r²SCAN+rVV10 with HSE06 band edges gives monolayer Sb2Te3 on 1T-TaSe2 (remark: this method failed a lab check: a barrier's change between two contacts, against spectra) an n-SBH of 0.417 eV and a p-SBH of 0.317 eV.
r²SCAN with HSE06 band edges predicts that a Lu5Si3/Si(100) Schottky junction, with Be segregated at the interface (remark: this method failed its lab check) has an n-SBH of 0.27 eV and a p-SBH of 0.85 eV.
r²SCAN with HSE06 band edges gives an YNi3/Si(111) Schottky junction (remark: this method failed its lab check) an n-SBH of 0.48 eV and a p-SBH of 0.64 eV.
r²SCAN+rVV10 with HSE06 band edges gives GaP(110) [F-43m] contacted by Sc2C(01-11) [P-3m1] (remark: this method failed a lab check: a barrier's change between two metals on one substrate) an n-SBH of 0.67 eV and a p-SBH of 1.54 eV.
r²SCAN with HSE06 band edges gives TaB on 6H-SiC(000-1) (remark: this method failed its lab check) an n-SBH of 1.19 eV and a p-SBH of 1.72 eV.
r²SCAN with hybrid band edges gives a 4H-SiC channel with a GaLuO3 dielectric (remark: a learned potential made the glass; this method failed a lab check: barrier for electrons) an electron barrier height of -0.386 eV.
r²SCAN+rVV10 with HSE06 band edges gives Ga4GeO8(20-1) [C2/m] contacted by Ti2AlN(0001) [P6_3/mmc] (remark: this method failed a lab check: a barrier's change between two metals on one substrate) an n-SBH of 0.49 eV and a p-SBH of 3.76 eV.
r²SCAN with HSE06 band edges predicts that a ScPd2Ga/AlN(0001) Schottky junction (remark: this method failed its lab check) has an n-SBH of 2.90 eV and a p-SBH of 2.71 eV.